Within GGA-PBEsol, Ni3Pt4In (Pmmm) is found to have a density of states within about 0.4 eV of the Fermi energy of 1.204 states/eV per atom, a near-E_F spin polarization of -36.34 % and a maximum local spin moment of 0.686 μ_B. Within GGA-PBEsol, substitutional indium on the tin site (In_Sn) in AuSnSb2 (I-42d) (1 in 8) is found to have a density of states within about 0.4 eV of the Fermi energy of 0.454 states/eV per atom. A neutral palladium-on-platinum antisite defect (Pd_Pt) in Sc2PtPd (Fm-3m) (32-atom cell) was studied in WC, where its density of states within about 0.4 eV of the Fermi energy equals 0.688 states/eV per atom. Substitutional nitrogen on the carbon site (N_C) (site 4 of 4) in Hf5Ta2C7 (C2/m) (1 in 21) was studied in HSE, where its density of states within about 0.4 eV of the Fermi energy equals 0.182 states/eV per atom. Within GGA-PBEsol, InGaSb2 (R3m) is found to have a density of states within about 0.4 eV of the Fermi energy of 0.064 states/eV per atom. Sr2Ir2O7 (Fd-3m) was studied in optB88-vdW, where its density of states within about 0.4 eV of the Fermi energy equals 0.758 states/eV per atom and its maximum local spin moment equals 0.006 μ_B. Substitutional lead on the tin site (Pb_Sn) in MgAg2Sn (P4/mmm) (1 in 8) was studied in GGA-PBEsol, where its density of states within about 0.4 eV of the Fermi energy equals 0.297 states/eV per atom. Within rev-vdW-DF2, Sc2TiPt9 (P4/mmm) is found to have a density of states within about 0.4 eV of the Fermi energy of 0.518 states/eV per atom.